Calculated properties

- TiN/o-Hf$_{0.5}$Zr$_{0.5}$O$_{2}$/TiN stack in short circuit ((001)-oriented Pca2_1 film, N-terminated (111) electrodes), cation-ordered alloy, 8 cation planes thick, rocksalt TiN coherently strained to the film, sharp interfaces, no domain walls, P with respect to cubic fluorite, hydrogen excess of 1/2 per outermost cation at the upper interface, P away from that interface: PBEsol on r2SCAN+rVV10 geometries (remark: not checked against measurements; an electrode reconstructed; an electrode reconstructed in the reference capacitor) shift of the top interface's electron barrier from the stoichiometric interface's -0.64 eV
- short-circuited TiN(111)/AlN(0001)/TiN(111) capacitor with a wurtzite film and Ti-terminated electrodes, 8 cation planes thick, rock-salt TiN strained to fit the film, abrupt single-domain model, with 1/3 N removed for each outermost cation at its top interface, polarized toward the top interface: PBEsol on r2SCAN+rVV10 geometries (remark: not checked against measurements; sensitive to spin; sensitive to spin in the reference capacitor) shift of the top interface's electron barrier from the stoichiometric interface's -0.59 eV
- a shorted capacitor of polar (Pca21) Hf0.5Zr0.5O2 (001) between W(110) electrodes, 8 cation planes thick, ordered alloy, bcc W strained to fit the film, abrupt single-domain model, polarization counted from cubic fluorite, with Sc in place of all the outermost cations and 1/2 O removed for each outermost cation at its top interface, polarized toward the top interface: RPBE on r2SCAN+rVV10 geometries (remark: not checked against measurements; the film became distorted at an interface) shift of the top interface's electron barrier from the stoichiometric interface's -1.11 eV
- a shorted capacitor of polar (Pca21) Hf0.5Zr0.5O2 (001) between O-ended RuO2(100) electrodes, 8 cation planes thick, ordered alloy, rutile RuO2 strained to fit the film, abrupt single-domain model, polarization counted from cubic fluorite, with 1/2 O removed and 1/2 F added for each outermost cation at its top interface, polarized away from the top interface: PBEsol on r2SCAN+rVV10 geometries (remark: not checked against measurements; sensitive to spin; sensitive to spin in the reference capacitor; the reference film became distorted at an interface) shift of the top interface's electron barrier from the stoichiometric interface's -0.53 eV
- TiN/o-ZrO$_{2}$/TiN stack in short circuit ((001)-oriented Pca2_1 film, Ti-terminated (111) electrodes), 8 cation planes thick, rock-salt TiN strained to fit the film, abrupt single-domain model, polarization counted from cubic fluorite, with 1 O added for each outermost cation at its top interface, polarized away from the top interface: LDA on r2SCAN+rVV10 geometries (remark: not checked against measurements; a band edge is near the Fermi level in r2SCAN+rVV10, so carriers may spill into the film in the reference capacitor; electrons in the film probably pin an interface's barrier in the reference capacitor) shift of the top interface's electron barrier from the stoichiometric interface's 0.44 eV
- wurtzite-phase AlN (0001) layer between two grounded Ru (0001) contacts, 8 cation planes thick, hcp Ru strained to fit the film, abrupt single-domain model, with 1/3 N removed for each outermost cation at its top interface, polarized toward the top interface: LDA on r2SCAN+rVV10 geometries (remark: not checked against measurements; a band edge may be pinned at the Fermi level; sensitive to the k-mesh in the reference capacitor) shift of the top interface's electron barrier from the stoichiometric interface's -2.56 eV
- W/o-HfO$_{2}$/W stack in short circuit ((001)-oriented Pca2_1 film, (110)-oriented metal), 8 cation planes thick, bcc W strained to fit the film, abrupt single-domain model, polarization counted from cubic fluorite, with 1/2 H added for each outermost cation at its top interface, polarized toward the top interface: r2SCAN+rVV10 (remark: not checked against measurements) shift of the top interface's electron barrier from the stoichiometric interface's -0.17 eV
- Mo/o-Hf$_{0.5}$Zr$_{0.5}$O$_{2}$/Mo stack in short circuit ((001)-oriented Pca2_1 film, (110)-oriented metal), 8 cation planes thick, ordered alloy, bcc Mo strained to fit the film, abrupt single-domain model, polarization counted from cubic fluorite, with Zn in place of all the outermost cations and 1 O removed for each outermost cation at its top interface, polarized away from the top interface: LDA on r2SCAN+rVV10 geometries (remark: not checked against measurements) shift of the top interface's electron barrier from the stoichiometric interface's 0.80 eV
- a shorted capacitor of polar (Pca21) Hf0.5Zr0.5O2 (111) between Pt(111) electrodes, 6 cation planes thick, ordered alloy, fcc Pt strained to fit the film, abrupt single-domain model, polarization counted from cubic fluorite, with Y in place of all the outermost cations and 1/2 O removed for each outermost cation at its top interface, polarized away from the top interface: PBEsol on r2SCAN+rVV10 geometries (remark: not checked against measurements; an electrode reconstructed in the reference capacitor) shift of the top interface's electron barrier from the stoichiometric interface's 0.92 eV